Calculated properties

Within GGA-PBEsol, the band of the antisymmetric stretch of H bonded to two Si (one mode per cell) at the reacting site after the step SiH3* → SiH* + H2(g) (at two bonded surface atoms (Si-SiH3 and Si-H)) on otherwise H-terminated Si(110) (simulation cell of 1.3 nm²) (remark: not checked against measurements; the product may have lower forms) is found to have an infrared intensity per cell for polarization perpendicular to the surface of 45 km/mol.

Within r²SCAN, a Zn atom (bonded to 4 O; 3.39 Å from the defect) at an O vacancy holding one H (charge -1; as H on metal; the missing O was bonded to 2 In and 1 Ga; nearest metals In at 1.4 Å, In at 1.8 Å, Ga at 2.3 Å, Zn at 3.4 Å and Zn at 3.4 Å) in a-InGaZnO (In:Ga:Zn = 1:3:2) (remark: such values missed their lab check; a learned potential made the glass; metals trap two of the electrons, and in HSE06 such forms are almost never as stable as charge +1) is found to have a C_Q (e²qQ/h) of ⁶⁷Zn of 31.6 MHz and an asymmetry parameter η of the electric field gradient tensor of 0.53.

Within r²SCAN, Rh-site Ta at the [1-10] symmetric tilt Σ3 (112) grain boundary in CsCl-type RhAl (on a Rh site at a distance of 1.4 Å from the grain boundary plane, 1 solute atom per 0.87 nm² of boundary) (remark: not checked against measurements) is found to have a ΔE_seg from a substitutional site in bulk RhAl (negative = attractive) of -0.65 eV.

the gas-phase reaction HfCl3(OMe) → HfHCl3 + HCHO was studied in ωB97M(2)//PBE0-D3(BJ) (remark: not checked against measurements; the saddle lies below the separated products), where its single-step enthalpy barrier at 298 K equals 251.5 kJ/mol.

A pair made of germanium incorporated on the silicon sublattice and fluorine incorporated on the oxygen sublattice in α-quartz silicon dioxide (charge state 0, total spin 1/2, approximate point group C1) was studied in PBEsol on HSE06 geometries, where its N↑ − N↓ summed over all F atoms equals 0.00 electrons, its N↑ − N↓ summed over all Ge atoms equals 0.50 electrons, its N↑ − N↓ summed over all O atoms equals 0.48 electrons and its N↑ − N↓ summed over all Si atoms equals 0.02 electrons.

antipolar orthorhombic (Pbca) HfO2 doped with 6.25 cat.% Si (in-plane cell vectors of the polar phase's (001) plane scaled by +1% biaxial strain, own orientation of lowest energy, one special quasi-random Hf30Si2O64 cell) was studied in r2SCAN+rVV10, where its cell volume divided by the number of cation sites equals 33.04 Å³ and its mean in-plane stress (tensile positive) equals 4.8 GPa.

Within RPBE//rev-vdW-DF2, the reaction cyclo[CH(SiH2)CHCHCHCH]* → cyclo[CH(SiH)CHCHCHCH]* + H* on Si-terminated TiSi(210) (axes b < c < a) (remark: not checked against measurements) is found to have an energy change of the surface reaction, each species adsorbed on its own of 0.11 eV.

Within HSE06 on r2SCAN geometries, an O atom (bonded to 1 In, 1 Ga and 1 Zn; 3.19 Å from the defect) at an O vacancy holding two H (charge 0; as two H on metals; the missing O was bonded to 2 Ga and 1 Zn; nearest metals Ga at 1.9 Å, Zn at 2.1 Å, Ga at 2.2 Å, In at 3.4 Å and Ga at 3.7 Å) in low-density a-InGaZnO4 (ρ = 5.24 g/cm³) (remark: such values missed their lab check; a learned potential made the glass; the sign means little, as η is near 1) is found to have a C_Q (e²qQ/h) of ¹⁷O of 5.37 MHz.

Within ωB97M-V//ωB97X-D3(BJ), gaseous HfMe4 (name: tetramethylhafnium) is found to have a cation energy change on optimisation from the neutral molecule's geometry of -0.73 eV.

Within rev-vdW-DF2//r2SCAN+rVV10, Si2Cl6/r-TiO2(110) (clean) (coverage 0.87 per nm², reacted: split into Si2Cl4 (on O) and 2 × Cl (on Ti), 2 Si-Cl bonds opened) (remark: not checked against measurements; depends on the slab's thickness; other products may be lower) is found to have an E_ads for reactive adsorption from the gas phase (negative if exothermic) of -2.77 eV.

the gas-phase formation of GeH3OCHO and H2 from GeH4 and HCOOH by protonolysis was studied in PW6B95-D3(BJ)//ωB97X-D3(BJ), where its enthalpy of reaction at 298 K equals -24.9 kJ/mol.

Randomly placed Al atoms on Li sites in LiAl (Fd-3m) (6.2 per 100 lattice sites, or 12% of the Li sites) was studied in r2SCAN on PBEsol geometries (remark: a cell changed shape, which a film might not allow), where its Fermi-level DOS per atom equals 0.25 states/(eV atom).

the reaction MeCpH* → (MeCp)* + H* on Si-terminated PtSi(011) (axes b < a < c) (MeCpH: 1-methylcyclopentadiene) was studied in rev-vdW-DF2, where its dTS(C-H), breaking bond equals 1.48 Å, its rigid-slab imaginary frequency at the first-order saddle point, given as a positive number equals 996 cm^-1, its total net Bader charge of the adsorbed species in the TS geometry equals -0.55 e and its ΔZPE‡ (forward) equals -0.19 eV.

An O atom (bonded to 4 Ga; to 3 Ga without the defect; 2.60 Å from the defect) at interstitial H (charge -1; as H on metal; nearest metals Zn at 1.7 Å, Ga at 1.9 Å, Ga at 2.5 Å, Ga at 2.8 Å and Zn at 3.1 Å) in amorphous In-Ga-Zn oxide (In:Ga:Zn = 1:2:1) was studied in LAK on r2SCAN geometries (remark: such values missed their lab check; a learned potential made the glass; usually not the lowest form at this charge; includes a lasting rearrangement of the glass), where its C_Q (e²qQ/h) of ¹⁷O equals 4.30 MHz.

V_O in amorphous In-Ga-O (In:Ga = 3:1 at. ratio) (5-site average, 2 In + 1 Ga around O) was studied in HSE (remark: a learned potential made the glass; not checked against measurements), where its Em,min for one vacancy hop, q = +2 equals 0.52 eV.

Ga-doped Ge (Fd-3m, 3.4×10²⁰ cm⁻³, 0.781 at.% substitutional Ga) (neutral dopants in a periodic supercell, undoped r2SCAN lattice parameters, without SOC, CBM taken at L) was studied in r²SCAN (remark: not checked against measurements), where its valence band maximum relative to the Fermi level equals 0.212 eV and its E_CBM − EF equals 0.639 eV.